First-principles data

* amorphous HfO2 on amorphous SiO2, O atom (bonded to 1 Si at 1.64 Å and 2 Hf at 2.26 to 2.33 Å; 2.6 Å from the defect's centre; 1.0 Å into the amorphous HfO2 from the interface) at interstitial H (charge -1; 1.5 Å into the amorphous SiO2 from the interface) in a stack: r²SCAN ΔSCF on HSE06 geometries (remark: atoms' shifts narrowly missed their lab check; one small model of the interface) O 1s BE shift (reference: mean peak position inside the amorphous HfO2, defect absent) 0.15 eV